At the ωB97M-V//ωB97X-D3(BJ) level, the gas-phase dissociation HfCp(OH)⁺ → HfCp + OH⁺ (remark: not checked against measurements) shows a dissociation energy at 0 K of 12.62 eV.
At the r²SCAN+rVV10 level, the reaction Al-N + H2 → Al-H + H-N of one molecule with one Al-N bond in a-AlN (at one 2.04 Å bond picked for a low transition state, with the attacked Al bonded to 4 N, and the leaving N to 4 Al at angles of 87°, 114° and 116° to the bond, in the product) (remark: a learned potential made the glass) shows a distance from the attacked Al to the leaving N of 2.87 Å, a distance from the attacked Al to the molecule's attacking H of 1.65 Å, a distance from the molecule's attacking H to the transferred H of 1.94 Å and a distance from the leaving N to the transferred H of 1.02 Å.
At the PBE0-D3(BJ) level, the gas-phase reaction Ta(O)Et3 → Ta(O)Et2 + Et shows a Ta-C distance to the leaving ligand in the reactant of 2.151 Å, a total Wiberg-Mayer bond order to the leaving ligand of 0.87, a relaxed force constant of the bond that breaks of 218 N/m, a Bader charge on the leaving ligand in the reactant of -0.48 e and an electronic dissociation energy to unrelaxed fragments of 360 kJ/mol.
At the transition-state theory on rev-vdW-DF2//r²SCAN+rVV10 (no better than guessing on published processes) level, the initial uptake of MoCl5 after the inhibitor (dimethylamino)trimethylsilane (100 Pa; a full layer wherever it stays) on TiN(111) with a full O layer on the sites of the next N layer and one third of the O terminated by H, versus amorphous SiO<sub>2</sub> (4.1 OH/nm²) (precursor at 10 Pa) (remark: this method missed its lab check on sticking probabilities; first steps on ideal surfaces, not a film's selectivity; one patch of a glass that a learned potential made; the slab has a lower form; this approach missed its lab check on selectivity; uptake on oxidised TiN is rough) shows a log10 of the uptake rate on oxidised TiN over that on SiO2 (250 °C) of 17.3.
At the PBE0-D3(BJ)//ωB97X-D3(BJ) level, the gas-phase dissociation SbH2(NMe2) → SbH2 + NMe2 (remark: not checked against measurements) shows a bond dissociation energy at 0 K of 1.93 eV.
At the harmonic transition-state theory on optB88-vdW//rev-vdW-DF2 level, the reaction HCl* + O* → OH* + Cl* on Si-terminated hexagonal MoSi2(10-11) (remark: the same calculation in rev-vdW-DF2 missed its lab check on barriers) shows a log10 of the forward rate constant in s⁻¹ (200 °C, per site at unit coverages) of 8.3, a log10 of the forward rate constant in s⁻¹ (300 °C, per site at unit coverages) of 8.8, a log10 of the forward rate constant in s⁻¹ (400 °C, per site at unit coverages) of 9.1 and a log10 of the backward rate constant in s⁻¹ (300 °C, per site at unit coverages) of 0.9.
According to HSE06 on r²SCAN geometries, a Zn atom (neighbours O at 1.95, 2.01, 2.03 and 2.15 Å; nearest metal Zn at 2.79 Å; 3.93 Å from the defect) at interstitial H (charge 0; as H on metal; nearest metals Zn at 1.7 Å, Zn at 1.7 Å, Zn at 2.4 Å, Zn at 2.7 Å and Zn at 2.8 Å) in a-InZnO (In:Zn = 1:5) (remark: a learned potential made the glass; the isotropic part lacks core polarization; this form is never the stable one in HSE06) has an isotropic ⁶⁷Zn hyperfine coupling of -7.9 MHz, a principal ⁶⁷Zn hyperfine value (smallest in size) of -6.3 MHz, a principal ⁶⁷Zn hyperfine value (middle in size) of -8.2 MHz and a principal ⁶⁷Zn hyperfine value (largest in size) of -9.2 MHz.
At the transition-state theory on r²SCAN+rVV10 level, the reaction SiCl4(g) → SiCl3* + Cl* (dissociative adsorption) at the two atoms of one dimer (bare Si and bare Si) on otherwise H-saturated Si(001)(2×1) (2.36 nm² cell) (remark: this method missed its lab check on barriers) shows a log10 of the rate constant of crossing the barrier in s⁻¹ (from the adsorbed state, 800 °C) of 10.5 and a log10 of the rate constant of crossing the barrier in s⁻¹ (from the adsorbed state, 1000 °C) of 10.7.